Calculated properties

PtCoCu4Ni2 (space group P4/mmm, No. 123) by EAM (force field) => volume 11.5 Å³ per atom
SnPb3O4 (space group I4mm, No. 107) by HSE06@PBE => calculated band gap 1.58 eV
In4NP2As (space group R3m, No. 160), neutral In-site vacancy (V_In) (next to 1 N), 32-atom cell by PW91 => calculated gap between filled and empty levels 0.000 eV
AlGa2B3N6 (space group Cm, No. 8) by WC (remark: doubtful: it includes the strain energy of another functional's geometry) => energy of formation -0.65 eV per atom
Al5PAs3Sb (space group Imm2) by PET-MAD-S 1.6+D3(BJ) (machine-learned potential) => shear modulus (Hill average) 38.10 GPa, Young's modulus (Hill average) 96.28 GPa, Poisson's ratio (Hill average) 0.264, Vickers hardness (empirical estimate) 5.753 GPa, longitudinal speed of sound in a polycrystal 5.699 km/s, transverse speed of sound in a polycrystal 3.229 km/s
PdPtTe2 (space group R3m, No. 160) by LDA (remark: doubtful: it includes the strain energy of another functional's geometry) => energy of formation -0.20 eV per atom
Ba2N (11-20) (space group R-3m, No. 166), 9.9 Å film by r2SCAN => work function 2.14 eV
LaSO (110) (space group Cmce, No. 64), 5.4 Å film by HSE06@PBE => calculated smallest direct gap 3.253 eV
HfSiC2 (11-20) (space group P63mc, No. 186), 6.6 Å film by PET-MAD-S 1.6 (machine-learned potential) => surface energy 1.56 J/m²
NbW3SSe7 (space group P3m1, No. 156), neutral Se-site vacancy (V_Se) (site 6 of 7), 36-atom cell by rev-vdW-DF2 => mean outward shift of the defect site's first shell of neighbours -0.065 Å, largest shift of a host atom 0.077 Å
Sb2SeTe2 (space group R3m, No. 160), neutral antisite Sb on the Te sublattice (Sb_Te) (3-fold site), 35-atom cell, from the pure elements by PBE+D3(BJ) (remark: doubtful) => defect formation energy 0.46 eV
PtBi2 (100) (space group I4/mmm, No. 139), 5.1 Å film by LDA => density of states within about 0.2 eV of the Fermi level 0.529 states/eV per atom
MoRu (space group Pm-3m), (110) surface, 6.6 Å film by r2SCAN+D3(BJ)-ATM => density of states within about 0.2 eV of the Fermi level 1.075 states/eV per atom, spin polarisation near the Fermi level 23.77 %, largest spin moment on one atom 0.739 μB
Sr2HfTiO6 (100) (space group I4/m, No. 87), 8.4 Å film by PBE+U => electron affinity 2.62 eV
ScGaAl2O6 (space group R3) by PBE => energy of formation -2.77 eV per atom
luzonite-type InGa3P4 by MACE-MPA-0 (machine-learned potential) => shear modulus (Hill average) 40.27 GPa, Young's modulus (Hill average) 103.0 GPa, highest zone-centre vibration of the computed cell 345.2 cm⁻¹, energy of mixing from InP and GaP in the F-43m structure 20.06 meV/atom, Poisson's ratio (Hill average) 0.280, Vickers hardness (empirical estimate) 6.080 GPa
W2Mo3C5 (space group P-6m2, No. 187), neutral W-site vacancy (V_W), 40-atom cell by PBE => density of states within about 0.4 eV of the Fermi level 0.254 states/eV per atom
KCl (001), 18.7 Å film by PBE+D3(BJ) => electron affinity 1.14 eV [experiment: KCl (Fm-3m): electron affinity = 0.413 eV]
Ti4C3N (space group R-3m, No. 166), neutral N-site vacancy (V_N), 32-atom cell, from the pure elements by PBEsol (remark: doubtful: it includes the strain energy of another functional's geometry) => defect formation energy 3.00 eV
Al4As3F3 (010) (space group Cm, No. 8), 5.9 Å film by PBE => ionization potential 5.52 eV
GeSi7 (space group R3, No. 146), neutral Ge-site vacancy (V_Ge), 32-atom cell by PBEsol => mean outward shift of the defect site's first shell of neighbours -0.457 Å, largest shift of a host atom 1.174 Å
4H-SiC (space group P63mc, No. 186), Al-on-Si substitution (Al_Si) (site 1 of 2), 1 in 16 by GFN1-xTB (tight binding) => calculated widest gap near the Fermi level 2.271 eV, calculated gap between filled and empty levels 0.000 eV [experiment: undoped SiC (4H, P63mc): band gap = 3.26 eV (below 5 K)]
K2Sb2Al2O7 (space group P-3m1, No. 164), Pb-on-Sb substitution (Pb_Sb), 1 in 4 by r2SCAN+rVV10 => calculated widest gap near the Fermi level 2.978 eV, calculated gap between filled and empty levels 0.568 eV
Ag2Nb4O11 (space group R3c, No. 161), Cl-on-O substitution (Cl_O) (site 5 of 5), 1 in 22 by PBEsol => substitution energy 4.13 eV